cubic ScN (+0.5% [001] uniaxial strain) was studied in WC, where its electronic DOS in a window of about ±0.2 eV centered on the Fermi energy equals 0.026 states/eV per atom, its strain energy Es equals 0.316 meV/atom and its uniaxial stress (tension positive) equals 1.861 GPa.

Within PBE+SOC, CaCu2Si2 [I4/mmm, tetragonal] is found to have an electronic DOS in a window of about ±0.2 eV centered on the Fermi energy of 0.305 states/eV per atom.

Within rev-vdW-DF2, Ge2S3Se [P3m1, trigonal] is found to have an electronic DOS in a window of about ±0.2 eV centered on the Fermi energy of 0.176 states/eV per atom.

TiMoSi2 [Pmm2] was studied in SCAN, where its electronic DOS in a window of about ±0.2 eV centered on the Fermi energy equals 0.418 states/eV per atom and its avg. Fermi velocity vF equals 5.721 10⁵ m/s.

Within MS2, MgIr2Al [Fm-3m, cubic] is found to have an electronic DOS in a window of about ±0.2 eV centered on the Fermi energy of 0.291 states/eV per atom and an avg. Fermi velocity vF of 9.161 10⁵ m/s.

Co2Au [P63/mmc, hexagonal] (at p = 6 GPa) was studied in r²SCAN, where its electronic DOS in a window of about ±0.2 eV centered on the Fermi energy equals 0.796 states/eV per atom, its spin polarization near the Fermi level equals -69.69 % and its largest local magnetic moment (spin contribution) equals 2.038 μ_B.

Mg2AuCu3 [R-3m, rhombohedral] (-0.75% (0001) biaxial strain) was studied in GGA-PBE, where its electronic DOS in a window of about ±0.2 eV centered on the Fermi energy equals 0.420 states/eV per atom, its strain energy Es equals 1.041 meV/atom and its mean in-plane normal stress in the tension-positive convention equals -1.333 GPa.

Ti3GeS4O [P-6m2] (on the lattice of V3GeS4O) was studied in GGA-PBE, where its electronic DOS in a window of about ±0.2 eV centered on the Fermi energy equals 0.636 states/eV per atom.